crystal & symmetry & system & theory & remark & result & experiment \\
\hline
Y2CoPt3Si4 & P-4m2 & - & DFT-r2SCAN & - & density ρ 9.331 g/cm^3; ⟨dNN⟩ 2.553 Å; a-axis length 4.101 Å; unit-cell parameter c 9.887 Å; mean Co-site bond distance (CN = 4) 2.403 Å & - \\
Lu2SnSe & R-3m, rhombohedral & - & DFT-r2SCAN & - & density ρ 8.887 g/cm^3; ⟨dNN⟩ 2.943 Å; a-axis length 4.157 Å; unit-cell parameter c 20.51 Å; mean Sn-site bond distance (CN = 6) 2.954 Å & - \\
LaAgPb & P63mc, hexagonal & - & DFT-r2SCAN & - & density ρ 9.098 g/cm^3; ⟨dNN⟩ 3.021 Å; a-axis length 4.905 Å; unit-cell parameter c 7.953 Å; mean Ag-site bond distance (CN = 10) 3.290 Å & - \\
Mo2ZnO4 & Fd-3m & -0.75% uniaxial strain along [110] & DFT-r2SCAN & - & density ρ 6.869 g/cm^3; ⟨dNN⟩ 1.947 Å; minimum distance from O to its nearest neighbors 1.880 Å; distance from oxygen to the furthest atom in its first coordination sphere 2.115 Å; mean lateral strain ε_lat 0.326 % & - \\
Cu2SnS2Te & Imm2, orthorhombic & - & DFT-HSE06 & - & density ρ 5.264 g/cm^3; ⟨dNN⟩ 2.403 Å; a-axis length 4.075 Å; b 11.90 Å; unit-cell parameter c 5.693 Å; mean Cu-site bond distance (CN = 4) 2.428 Å & - \\
NbW2S6 & Cm, monoclinic & - & r²SCAN+D3(BJ) & - & density ρ 6.599 g/cm^3; ⟨dNN⟩ 2.410 Å; a-axis length 12.24 Å; b 3.231 Å; unit-cell parameter c 9.613 Å; interaxial angle β in the conventional cell 120.2 deg & - \\
wurtzite-stannite Cu2FeSiSe4 & - & - & DFT-PBEsol & not the ground state & density ρ 5.339 g/cm^3; ⟨dNN⟩ 2.340 Å; a-axis length 7.705 Å; b 6.655 Å; unit-cell parameter c 6.392 Å; mean Fe-site bond distance (CN = 4) 2.398 Å & - \\
LaCu2BiS4 & P2/m & - & DFT-r2SCAN & - & density ρ 5.964 g/cm^3; ⟨dNN⟩ 2.587 Å; a-axis length 6.647 Å; b 3.869 Å; unit-cell parameter c 7.306 Å; interaxial angle β in the conventional cell 116.6 deg & - \\
Cd3Zn3S4Se2 & C2/m, monoclinic & - & DFT-HSE06 & - & density ρ 5.755 g/cm^3; ⟨dNN⟩ 2.539 Å; a-axis length 17.05 Å; b 3.703 Å; unit-cell parameter c 7.643 Å; interaxial angle β in the conventional cell 101.4 deg & - \\
Pb2IrBiO6 & R-3, rhombohedral & - & DFT-PBEsol & - & density ρ 10.57 g/cm^3; ⟨dNN⟩ 2.112 Å; a-axis length 6.036 Å; unit-cell parameter c 13.62 Å; mean Pb-site bond distance (CN = 5) 2.512 Å & - \\
TiFeCo4 & F-43m & - & DFT-r2SCAN & doubtful & density ρ 7.848 g/cm^3; ⟨dNN⟩ 2.464 Å; a-axis length 6.598 Å; mean Fe-site bond distance (CN = 16) 2.766 Å & - \\
AgCuHgGeSe4 & Ama2, orthorhombic & - & DFT-r2SCAN & - & density ρ 6.277 g/cm^3; ⟨dNN⟩ 2.445 Å; a-axis length 8.645 Å; b 8.260 Å; unit-cell parameter c 11.27 Å & - \\
ScAl4N5 & Imm2, orthorhombic & - & DFT-r2SCAN & - & density ρ 3.318 g/cm^3; ⟨dNN⟩ 1.908 Å; a-axis length 3.151 Å; b 15.96 Å; unit-cell parameter c 4.437 Å; mean Sc-site bond distance (CN = 4) 2.077 Å & - \\
NbWPt6 & P4/mmm, tetragonal & - & DFT-PBEsol & - & density ρ 19.68 g/cm^3; ⟨dNN⟩ 2.777 Å; a-axis length 3.939 Å; unit-cell parameter c 7.868 Å; mean W-site bond distance (CN = 12) 2.778 Å & - \\
Sc4Co2Sn5 & C2/m & - & DFT-r2SCAN & - & density ρ 6.454 g/cm^3; ⟨dNN⟩ 2.656 Å; a-axis length 13.43 Å; b 4.210 Å; unit-cell parameter c 10.21 Å; interaxial angle β in the conventional cell 127.4 deg & - \\
CaLaGdCu6 & P63/mmc, hexagonal & - & DFT-PBEsol & - & density ρ 7.056 g/cm^3; ⟨dNN⟩ 2.627 Å; a-axis length 7.306 Å; unit-cell parameter c 7.306 Å & - \\
VFe2Al & Fm-3m, cubic & (001) biaxial strain, ε = +1% & DFT-r2SCAN & - & density ρ 6.854 g/cm^3; ⟨dNN⟩ 2.462 Å; minimum distance from Fe to its nearest neighbors 2.462 Å; distance from iron to the furthest atom in its first coordination sphere 2.462 Å; strain perpendicular to the (001) plane -0.539 % & - \\
PdPt2BiTe & P21/m, monoclinic & - & DFT-r2SCAN & - & density ρ 12.80 g/cm^3; ⟨dNN⟩ 2.695 Å; a-axis length 6.803 Å; b 3.883 Å; unit-cell parameter c 8.183 Å; interaxial angle β in the conventional cell 91.27 deg & - \\
Fe2As2N3Br3 & P1 & - & rVV10 & - & density ρ 4.070 g/cm^3; ⟨dNN⟩ 2.104 Å; a-axis length 5.431 Å; b 5.433 Å; unit-cell parameter c 8.963 Å; mean As-site bond distance (CN = 3) 2.178 Å & - \\
PuI3 & P63/m, hexagonal & - & DFT-PBEsol & - & density ρ 7.316 g/cm^3; ⟨dNN⟩ 3.158 Å; a-axis length 8.668 Å; unit-cell parameter c 4.358 Å; mean I-site bond distance (CN = 3) 3.253 Å & PuI3 (orthorhombic, Cmcm): density 6.92 g/cm³ (293 K) \\
YZnAl & Imm2, orthorhombic & - & DFT-r2SCAN & - & density ρ 4.908 g/cm^3; ⟨dNN⟩ 2.741 Å; a-axis length 4.441 Å; b 7.214 Å; unit-cell parameter c 7.659 Å; mean Al-site bond distance (CN = 3) 2.574 Å & - \\
Mg2Zn3Se5 & Imm2, orthorhombic & - & DFT-HSE06 & - & density ρ 4.364 g/cm^3; ⟨dNN⟩ 2.487 Å; a-axis length 4.092 Å; b 20.55 Å; unit-cell parameter c 5.789 Å; mean Se-site bond distance (CN = 4) 2.511 Å & - \\
Pd2Te3 & R-3m & - & r²SCAN+D3(BJ) & - & density ρ 8.429 g/cm^3; ⟨dNN⟩ 2.669 Å; a-axis length 4.037 Å; unit-cell parameter c 49.88 Å; mean Pd-site bond distance (CN = 6) 2.682 Å & - \\
PuGa & R-3m & - & DFT-PBEsol & not the ground state & density ρ 14.05 g/cm^3; ⟨dNN⟩ 2.857 Å; a-axis length 2.857 Å; unit-cell parameter c 15.74 Å; shortest interatomic distance involving Ga 2.857 Å & - \\
Ta4V5 & P-3m1, trigonal & - & DFT-PBEsol & - & density ρ 11.97 g/cm^3; ⟨dNN⟩ 2.628 Å; a-axis length 4.402 Å; unit-cell parameter c 8.091 Å; mean V-site bond distance (CN = 8) 2.685 Å & - \\
Ge2CdBr6 & P-31m & - & r²SCAN+rVV10 & - & density ρ 4.670 g/cm^3; ⟨dNN⟩ 2.797 Å; a-axis length 6.921 Å; unit-cell parameter c 6.318 Å; mean Ge-site bond distance (CN = 6) 2.814 Å & - \\
Hf4SnSe5Te5 & P3m1, trigonal & - & r²SCAN+rVV10 & - & density ρ 7.277 g/cm^3; ⟨dNN⟩ 2.766 Å; a-axis length 3.877 Å; unit-cell parameter c 32.70 Å; mean Sn-site bond distance (CN = 6) 2.816 Å & - \\
TaNbPt8 & Cmmm, orthorhombic & - & DFT-r2SCAN & - & density ρ 19.43 g/cm^3; ⟨dNN⟩ 2.782 Å; a-axis length 3.949 Å; b 20.12 Å; unit-cell parameter c 3.947 Å; mean Nb-site bond distance (CN = 12) 2.782 Å & - \\
Sn4SSe2Te & P4/mmm, tetragonal & - & DFT-PBEsol & - & density ρ 6.099 g/cm^3; ⟨dNN⟩ 2.920 Å; a-axis length 4.251 Å; unit-cell parameter c 11.94 Å; mean Sn-site bond distance (CN = 6) 3.000 Å & - \\
In4BPAs4 & Imm2, orthorhombic & - & DFT-r2SCAN & - & density ρ 5.428 g/cm^3; ⟨dNN⟩ 2.406 Å; a-axis length 4.070 Å; b 20.71 Å; unit-cell parameter c 5.812 Å; mean B-site bond distance (CN = 4) 2.195 Å & - \\
MgTiBr6 & R-3, rhombohedral & - & DFT-PBEsol & - & density ρ 4.361 g/cm^3; ⟨dNN⟩ 2.520 Å; a-axis length 6.449 Å; unit-cell parameter c 17.50 Å; mean Br-site bond distance (CN = 2) 2.584 Å & - \\
Pb2FeMoO6 & P4/mmm, tetragonal & - & DFT-r2SCAN & doubtful & density ρ 8.718 g/cm^3; ⟨dNN⟩ 2.123 Å; a-axis length 5.638 Å; unit-cell parameter c 3.969 Å; mean Pb-site bond distance (CN = 12) 2.815 Å & - \\